Simulation summary

| compound | system | functional | effective coordination number of Ca | mean bond length of Ca [Å] | effective coordination number of Hf | mean bond length of Hf [Å] | effective coordination number of Zr | mean bond length of Zr [Å] |
|---|---|---|---|---|---|---|---|---|
| vacancy-compensated Ca-doped Pca2₁ Hf$_{0.5}$Zr$_{0.5}$O$_{2}$, Ca on 6.25% of cation sites and vacancies on 3.12% of O sites | Hf$_{15}$Zr$_{15}$Ca$_{2}$O$_{62}$ SQS supercell, one configuration, matched to the polar phase's (001) plane at 0% biaxial strain, own lowest-energy orientation | r²SCAN+rVV10 | 5.9 | 2.308 | 6.6 | 2.125 | 6.5 | 2.139 |